DFT results

CdHgZn2Te4 (space group Cm, monoclinic) | DFT (PBE) | ΔH_f -0.37 eV atom⁻¹
LiCdAuSn (space group F-43m, cubic) | PET-MAD-S 1.6 (machine-learned potential) | ΔH_f -0.27 eV atom⁻¹
In2AuAlSb4 (space group P-4m2, tetragonal) | MACE-MPA-0 (machine-learned potential) | ΔH_f -0.07 eV atom⁻¹
NdCrO3 (neodymium orthochromite) (space group Pm-3m, cubic) | SCAN (remark: doubtful: it includes the strain energy of another functional's geometry) | ΔH_f -3.07 eV atom⁻¹
GaAlPSb (space group P3m1) | optB86b-vdW | ΔH_f -0.28 eV atom⁻¹
VCuI2H (space group P2/m) | r2SCAN meta-GGA (remark: doubtful: it includes the strain energy of another functional's geometry) | ΔH_f -0.13 eV atom⁻¹
Ti6Co16Si7 (space group Fm-3m, cubic) | DFT (PBE) | ΔH_f -0.62 eV atom⁻¹
HfZr4N5 (space group I4/m) | PET-OMat-S (machine-learned potential) | ΔH_f -1.82 eV atom⁻¹
HfNb5N6 (space group P-6m2, hexagonal) | optB88-vdW (remark: doubtful: it includes the strain energy of another functional's geometry) | ΔH_f -1.40 eV atom⁻¹
TiNbN2 (space group C2/m, monoclinic) | AM05 | ΔH_f -1.72 eV atom⁻¹
SrIBr (strontium bromoiodide) (space group P4/nmm, tetragonal) | PW91 (remark: doubtful: it includes the strain energy of another functional's geometry) | ΔH_f -2.04 eV atom⁻¹
BaBiS2Br (space group I4mm, tetragonal) | SevenNet-l3i5 (machine-learned potential) (remark: doubtful: it relaxed to a cell whose proportions differ from the given one's by over 8%) | ΔH_f -1.13 eV atom⁻¹
RuNiSi2 (space group P21, monoclinic) | MACE-MPA-0 (machine-learned potential) | ΔH_f -0.57 eV atom⁻¹
ZrSi4C5 (space group P3m1, trigonal) | DFT (PBEsol) | ΔH_f -0.12 eV atom⁻¹
CoGa2 (space group P4/mmm, tetragonal) | DFT (PBEsol) | ΔH_f -0.28 eV atom⁻¹
Hf3PtS3Se5 (space group P3m1, trigonal) | PBE+D3(BJ) | ΔH_f -1.22 eV atom⁻¹
La2PtAlPb2 (space group Imm2, orthorhombic) | PET-OMAD-S (machine-learned potential) | ΔH_f -0.55 eV atom⁻¹
ordered Sn0.0625Ge0.0625Si0.875 (space group P-4m2, tetragonal) | TPSS (remark: doubtful: it includes the strain energy of another functional's geometry) | ΔH_f 0.05 eV atom⁻¹
In5GaPAs5 (space group Cm, monoclinic) | DFT (PBE) (remark: doubtful: it includes the strain energy of another functional's geometry) | ΔH_f -0.24 eV atom⁻¹
YAH (yttrium monoaluminate) | SevenNet-0 (machine-learned potential) | ΔH_f -3.26 eV atom⁻¹; vs expt.: YAlO3 (perovskite, Pnma): formation enthalpy -1813.4 kJ/mol (298 K)
Li2GeWO6 (space group P4/m, tetragonal) | DFT (PBEsol) | ΔH_f -2.00 eV atom⁻¹
VSi3C4 (space group P3m1, trigonal) | MACE-MPA-0 (machine-learned potential) | ΔH_f -0.18 eV atom⁻¹
Fe3Ag3Se4 (space group Cm) | DFT (PBEsol) | ΔH_f 0.09 eV atom⁻¹
Ba2ZrTiO6 (space group P4/mmm, tetragonal) | MACE-MPA-0 (machine-learned potential) | ΔH_f -3.29 eV atom⁻¹
W3HfSe6Te2 (space group P-6m2, hexagonal) | optB88-vdW | ΔH_f -0.52 eV atom⁻¹
Mo2CuAl (space group P4/mmm, tetragonal) | PET-OMat-S (machine-learned potential) | ΔH_f -0.01 eV atom⁻¹
Ir3Ru2PtSi3 (space group Amm2, orthorhombic) | WC (remark: doubtful: it includes the strain energy of another functional's geometry) | ΔH_f -0.34 eV atom⁻¹
CaPbSn2O6 (space group P4/mmm, tetragonal) | r2SCAN meta-GGA (remark: doubtful: it includes the strain energy of another functional's geometry) | ΔH_f -2.02 eV atom⁻¹
Ni20Zn3B6 (space group Fm-3m, cubic) | DFT (PBE) | ΔH_f -0.28 eV atom⁻¹
K3Cl2Br (space group P-6m2) | PET-MAD-S 1.6 (machine-learned potential) | ΔH_f -2.17 eV atom⁻¹
MnPt6Ni5 (space group P4/mmm, tetragonal) | DFT (PBE) | ΔH_f -0.13 eV atom⁻¹
MoIr (space group R-3m) | PW91 | ΔH_f -0.13 eV atom⁻¹